ensemble Monte Carlo (on r2SCAN's valleys corrected by HSE06) gives Zn3SeS2 (Cmc2_1) (bands: hse06, direction: fastest, kelvin: 300, field: 100, length: 50) a transient electron drift velocity averaged over the initial 50 nm at 100 kV/cm of 2.63 10⁷ cm/s and an electron mobility parallel to the electric field (Monte Carlo) of 600 cm²/(V s).
ensemble Monte Carlo (on r2SCAN's valleys corrected by HSE06) gives MgZnS2 (Pmc21) a transient electron drift velocity averaged over the initial 50 nm at 100 kV/cm of 1.66 10⁷ cm/s and an electron drift velocity vd at E = 100 kV/cm of 1.85 10⁷ cm/s.